Calculated properties

Sr2PbCdCl8 (#10) by r2SCAN+rVV10 -> occupied Cl 3p band centre relative to the VBM -1.64 eV
Cs2SrGeCl6 (#225) by r2SCAN+rVV10 -> occupied Cl 3p band centre relative to the VBM -2.29 eV
SrYAgSeS2 (#63) by r²SCAN -> occupied S 3p band centre relative to the VBM -2.28 eV
BaPaBeAs3 (#11) by r2SCAN+rVV10 -> occupied As 4s band centre relative to the VBM -9.74 eV, As 4p electron count per atom (filled states) 3.8, occupied As 4p band centre relative to the VBM -1.75 eV
GdAg3Br6 (#5) by r2SCAN+rVV10 -> occupied Br 4p band centre relative to the VBM -2.68 eV
RbAgNpSe3 (#63) by r2SCAN+rVV10 -> occupied Np 5f band centre relative to the VBM -0.81 eV, Se 4p electron count per atom (filled states) 4.6, occupied Se 4p band centre relative to the VBM -2.01 eV
K3AsS3 (#198) by r2SCAN+rVV10 -> occupied S 3p band centre relative to the VBM -1.43 eV
Ce3FeInS7 (#173) by r²SCAN -> occupied In 5s band centre relative to the VBM -7.54 eV, In 5p electron count per atom (filled states) 1.5, S 3p electron count per atom (filled states) 4.7, occupied S 3p band centre relative to the VBM -3.28 eV
BaBi2S4 (#174) by r2SCAN+rVV10 -> occupied S 3p band centre relative to the VBM -1.98 eV
Fr2AgCmBr6 (#225) by r2SCAN+rVV10 -> occupied Br 4p band centre relative to the VBM -2.03 eV
NaCeBrCl4 (#12) by r2SCAN+rVV10 -> occupied Cl 3p band centre relative to the VBM -1.30 eV
Sn2TeSe3 (Pm) by r2SCAN+rVV10 -> occupied Te 5p band centre relative to the VBM -2.11 eV, Se 4p electron count per atom (filled states) 4.4, occupied Se 4p band centre relative to the VBM -2.50 eV
RbAgPu2Te4 (#63) by r2SCAN+rVV10 -> occupied Pu 5f band centre relative to the VBM -0.91 eV, Te 5s electron count per atom (filled states) 1.6, occupied Te 5s band centre relative to the VBM -10.70 eV, Te 5p electron count per atom (filled states) 4.5, occupied Te 5p band centre relative to the VBM -2.18 eV
GeHTe (P-1) by r2SCAN+rVV10 -> occupied Te 5s band centre relative to the VBM -11.13 eV, Te 5p electron count per atom (filled states) 4.1, occupied Te 5p band centre relative to the VBM -2.68 eV
RbYMnSe3 (Cmcm) by r2SCAN+rVV10 -> occupied Se 4p band centre relative to the VBM -1.99 eV
C20H12Br5I (#2) by r2SCAN+rVV10 -> occupied Br 4p band centre relative to the VBM -2.22 eV
Tl8TeI3Cl3 (#166) by r2SCAN+rVV10 -> occupied Te 5p band centre relative to the VBM -1.14 eV, I 5p electron count per atom (filled states) 5.2, occupied I 5p band centre relative to the VBM -1.92 eV, Cl 3p electron count per atom (filled states) 5.4, occupied Cl 3p band centre relative to the VBM -2.97 eV
YAgTeS (#4) by r2SCAN+rVV10 -> occupied Te 5p band centre relative to the VBM -2.63 eV, S 3p electron count per atom (filled states) 4.8, occupied S 3p band centre relative to the VBM -3.70 eV
K2CeAg2Se4 (#12) by r2SCAN+rVV10 -> occupied Ce 4f band centre relative to the VBM -1.08 eV, Se 4p electron count per atom (filled states) 4.8, occupied Se 4p band centre relative to the VBM -2.23 eV
KCuNpS3 (Cmcm) by r²SCAN -> occupied Np 5f band centre relative to the VBM -0.77 eV, S 3p electron count per atom (filled states) 4.7, occupied S 3p band centre relative to the VBM -2.69 eV
RbAg2PSe4 (#121) by r2SCAN+rVV10 -> occupied Se 4p band centre relative to the VBM -3.20 eV
CsZnScS3 (Cmcm) by r2SCAN+rVV10 -> occupied S 3p band centre relative to the VBM -1.98 eV
Ba4NpSe6 (#167) by r2SCAN+rVV10 -> occupied Se 4p band centre relative to the VBM -1.65 eV
CsBi2S4 (#2) by r2SCAN+rVV10 -> occupied S 3p band centre relative to the VBM -2.27 eV
BaPuCl4 (#15) by r2SCAN+U -> occupied Cl 3p band centre relative to the VBM -4.94 eV
K2Yb2BiAs (#99) by r2SCAN+rVV10 -> occupied As 4p band centre relative to the VBM -2.53 eV
K2TaI2Br4 (#2) by r2SCAN+rVV10 -> occupied Br 4p band centre relative to the VBM -3.72 eV
Na2HgGeS4 (#82) by r2SCAN+rVV10 -> occupied S 3p band centre relative to the VBM -1.77 eV
Chevrel-phase ThMo6S8 by r²SCAN -> occupied S 3p band centre relative to the VBM -4.11 eV
Na2MnNpCl8 (P2/m) by r2SCAN+U -> occupied Cl 3p band centre relative to the VBM -2.28 eV
LiBaNpSe3 (#63) by r2SCAN+rVV10 -> occupied Se 4p band centre relative to the VBM -2.85 eV
Rb2CaPaTe4 (#10) by r2SCAN+rVV10 -> occupied Te 5s band centre relative to the VBM -10.54 eV, Te 5p electron count per atom (filled states) 4.9, occupied Te 5p band centre relative to the VBM -2.15 eV